Q: What does r2SCAN+SOC give for triclinic HfTa$_{2}$Nb$_{5}$N$_{8}$ (P1) (remark: doubtful: the average over energy may be far from the value at the Fermi level itself, and can even change the other way)?
A: The density of states within about 0.4 eV of the Fermi energy is 0.246 states/eV per atom.

Q: What does SOGGA11 give for rhombohedral Sc$_{3}$Ti$_{5}$N$_{8}$ (R$\bar{3}$m)?
A: The density of states within about 0.4 eV of the Fermi energy is 0.357 states/eV per atom.

Task: estimate the HSE06 result for monoclinic BaMgAl$_{2}$ (C2/m).
Answer: density of states within about 0.4 eV of the Fermi energy 0.515 states/eV per atom

Task: estimate the rMS-RPBEl result for Cd substituting for In in RhPdIn2 (P4/mmm) (1 in 16).
Answer: density of states within about 0.4 eV of the Fermi energy 0.406 states/eV per atom

Q: What does PBEsol give for neutral V$_{Ca}$ in tetragonal Ca$_{4}$Mg (I4/m) (25-atom supercell)?
A: The density of states within about 0.4 eV of the Fermi energy is 1.173 states/eV per atom.

Task: estimate the PBEsol result for Cd$_{Cu}$ in orthorhombic Cu$_{2}$ZnSnSe$_{2}$Te$_{2}$ (Fmm2) (substituted fraction x = 1/8).
Answer: density of states within about 0.4 eV of the Fermi energy 0.208 states/eV per atom

Q: What does WC give for a neutral O interstitial in SrRh2O6 (P-31m) (27-atom cell)?
A: The density of states within about 0.4 eV of the Fermi energy is 0.650 states/eV per atom, the spin polarization near E$_{F}$ is -1.03 %, the total spin magnetic moment of the cell is 8.038 μ_B and the largest on-site spin moment is 0.895 μ_B.

Task: estimate the r2SCAN+SOC result for Mg$_{Ti}$ (12-fold site) in hexagonal Ti$_{6}$CuGa$_{2}$ (P$\bar{6}$2m) (substituted fraction x = 1/18).
Answer: density of states within about 0.4 eV of the Fermi energy 1.003 states/eV per atom

Task: estimate the BLYP result for In substituting for Sn (next to 1 Ge and 3 Sn) in Sn2GeSi (P63mc) (1 in 16) (remark: doubtful).
Answer: density of states within about 0.4 eV of the Fermi energy 0.188 states/eV per atom

Q: What does r2SCAN give for As substituting for Ge (site 2 of 3) in Ti3Ta3Ge4 (C2) (1 in 12)?
A: The density of states within about 0.4 eV of the Fermi energy is 0.354 states/eV per atom.

Q: What does rVV10 give for monoclinic Zr$_{2}$Ta$_{4}$C$_{5}$Si (Pm)?
A: The density of states within about 0.4 eV of the Fermi energy is 0.313 states/eV per atom.

Task: estimate the HSE06 result for a neutral N interstitial in Pd9Au2Ag (P4/mmm) (24-atom cell).
Answer: density of states within about 0.4 eV of the Fermi energy 0.664 states/eV per atom

Q: What does PBEsol give for Fe substituting for Cu in lautite (CuAsS) (Pnma) (1 in 8)?
A: The density of states within about 0.4 eV of the Fermi energy is 0.188 states/eV per atom, the spin polarization near E$_{F}$ is -27.83 %, the total spin magnetic moment of the cell is 2.79 μ_B and the largest on-site spin moment is 2.254 μ_B.

Q: What does HISS give for a neutral Te vacancy (V_Te) (site 3 of 3) in Pd3AuTe8 (#12) (36-atom cell)?
A: The density of states within about 0.4 eV of the Fermi energy is 0.378 states/eV per atom.

Q: What does SOGGA give for Zr$_{Hf}$ in CdI2-type hafnium ditelluride (substituted fraction x = 1/9)?
A: The density of states within about 0.4 eV of the Fermi energy is 0.283 states/eV per atom.

Q: What does r2SCAN+SOC give for tetragonal TaV$_{2}$W$_{2}$Si$_{10}$ (I4/mmm)?
A: The density of states within about 0.4 eV of the Fermi energy is 0.266 states/eV per atom.

Q: What does LAK give for monoclinic Zr$_{7}$TaAu$_{2}$C$_{4}$As$_{2}$ (Cm) (far configuration)?
A: The density of states within about 0.4 eV of the Fermi energy is 0.478 states/eV per atom.

Task: estimate the r2SCAN+SOC result for neutral C$_{i}$ in tetragonal RhPd$_{2}$In$_{4}$ (I4/mmm) (28-atom supercell).
Answer: density of states within about 0.4 eV of the Fermi energy 0.415 states/eV per atom

Task: estimate the r2SCAN+SOC result for Ir$_{Pb}$ in orthorhombic lead dioxide (Pnma) (substituted fraction x = 1/8).
Answer: density of states within about 0.4 eV of the Fermi energy 0.092 states/eV per atom

Task: estimate the MS1 result for tetragonal Ti$_{5}$Se$_{4}$ (I4/m).
Answer: density of states within about 0.4 eV of the Fermi energy 0.723 states/eV per atom

Q: What does r2SCAN give for IrPt2CuAl8 (C222)?
A: The density of states within about 0.4 eV of the Fermi energy is 0.385 states/eV per atom.

Task: estimate the r2SCAN result for neutral V$_{C}$ (site 2 of 2) in rhombohedral TiMoC (R3m) (24-atom supercell).
Answer: density of states within about 0.4 eV of the Fermi energy 0.694 states/eV per atom

Q: What does AM05 give for cubic HfAg$_{3}$S$_{4}$ (P$\bar{4}$3m)?
A: The density of states within about 0.4 eV of the Fermi energy is 0.690 states/eV per atom.

Task: estimate the r2SCAN result for P substituting for S (site 2 of 2) in Y4AlS3 (Cmmm) (1 in 12).
Answer: density of states within about 0.4 eV of the Fermi energy 0.319 states/eV per atom